DFT results

| compound | system | functional | remark | result |
|---|---|---|---|---|
| reaction Ru(EtCp)(dmpd)* → Ru(dmpd)* + (EtCp)* on Ru(0001) precovered with 0.6 (EtCp) per nm² | 1.59 nm² cell, dmpd: 2,4-dimethylpentadienyl | harmonic transition-state theory on RPBE//rev-vdW-DF2 | DFT didn't follow the whole path; the saddle is mainly another motion than the bond's breaking; may be too fast, as any rise to the separated fragments isn't counted; the reactant is unbound in this method, so this means little | log10(k$_{f}$/s⁻¹) at 200 °C -3.1; log10(k$_{f}$/s⁻¹) at 300 °C -0.3; log10(k$_{f}$/s⁻¹) at 400 °C 1.7 |
| the reaction AlI* → Al* + I* on Al-terminated Al3Ti(110) | - | harmonic transition-state theory on optB88-vdW//rev-vdW-DF2 | the same calculation in rev-vdW-DF2 missed its lab check on barriers | log10(k$_{f}$/s⁻¹) at 200 °C 6.9; log10(k$_{f}$/s⁻¹) at 300 °C 7.9; log10(k$_{f}$/s⁻¹) at 400 °C 8.5; log10 of the backward rate constant in site⁻¹ s⁻¹ at 300 °C and unit coverages 9.0; common logarithm of the reaction probability per molecule striking the surface from the gas at 300 °C 0.0 |
| CH$_{2}$NH(a) → CH$_{2}$(a) + NH(a) at the Si-terminated NbSi$_{2}$(10$\bar{1}$2) surface | - | harmonic transition-state theory on rev-vdW-DF2 | this method missed its lab check on barriers; the surface itself rearranges | log10(k$_{f}$/s⁻¹) at 200 °C 4.5; log10(k$_{f}$/s⁻¹) at 300 °C 6.0; log10(k$_{f}$/s⁻¹) at 400 °C 7.2; log10 of the backward rate constant in site⁻¹ s⁻¹ at 300 °C and unit coverages -4.2; common logarithm of the reaction probability per molecule striking the surface from the gas at 300 °C 0.0 |
| CCHCH$_{2}$CCCHCHC* → CCHCHCCCH$_{2}$CC* + H* on Ir(211) | - | harmonic transition-state theory on RPBE//rev-vdW-DF2 | - | log10(k$_{f}$/s⁻¹) at 200 °C 11.4; log10(k$_{f}$/s⁻¹) at 300 °C 11.9; log10(k$_{f}$/s⁻¹) at 400 °C 12.3; log10 of the backward rate constant in site⁻¹ s⁻¹ at 300 °C and unit coverages 5.2 |
| BHN(C(CH$_{3}$)(NCH(CH$_{3}$)$_{2}$))(CH(CH$_{3}$)$_{2}$)* → iPr-amd* + BH* on Cu(111) | iPr-amd: N,N'-diisopropylacetamidinate | harmonic transition-state theory on optB88-vdW//rev-vdW-DF2 | the same calculation in rev-vdW-DF2 missed its lab check on barriers | log10(k$_{f}$/s⁻¹) at 200 °C -0.7; log10(k$_{f}$/s⁻¹) at 300 °C 1.6; log10(k$_{f}$/s⁻¹) at 400 °C 3.3; log10 of the backward rate constant in site⁻¹ s⁻¹ at 300 °C and unit coverages 9.0 |
| reaction Ru(tmm)(CO)3* → Ru(tmm)(CO)2* + CO* on Al-terminated RuAl(100) | tmm: trimethylenemethane | harmonic transition-state theory on RPBE//rev-vdW-DF2 | DFT didn't follow the whole path | log10(k$_{f}$/s⁻¹) at 200 °C 4.3; log10(k$_{f}$/s⁻¹) at 300 °C 5.6; log10(k$_{f}$/s⁻¹) at 400 °C 6.6; common logarithm of the reaction probability per molecule striking the surface from the gas at 300 °C -10.2 |
| dissociation of adsorbed Al(CH$_{3}$CH(CH$_{2}$)CH$_{3}$)(CH$_{3}$O) into adsorbed Al(CH$_{3}$CH(CH$_{2}$)CH$_{3}$) and CH$_{3}$O on Al-terminated Al$_{3}$Ta(110) | - | harmonic transition-state theory on optB88-vdW//rev-vdW-DF2 | the same calculation in rev-vdW-DF2 missed its lab check on barriers | log10(k$_{f}$/s⁻¹) at 200 °C 3.5; log10(k$_{f}$/s⁻¹) at 300 °C 5.0; log10(k$_{f}$/s⁻¹) at 400 °C 6.1; log10 of the backward rate constant in site⁻¹ s⁻¹ at 300 °C and unit coverages 10.5 |
| Si$_{2}$Cl$_{6}$_ad → 2 SiCl$_{3}$_ad on Co/Si-terminated CoSi(100) | - | harmonic transition-state theory on rev-vdW-DF2 | this method missed its lab check on barriers | log10(k$_{f}$/s⁻¹) at 200 °C 10.8; log10(k$_{f}$/s⁻¹) at 300 °C 11.2; log10(k$_{f}$/s⁻¹) at 400 °C 11.5; log10 of the backward rate constant in site⁻¹ s⁻¹ at 300 °C and unit coverages 0.1; common logarithm of the reaction probability per molecule striking the surface from the gas at 300 °C 0.0 |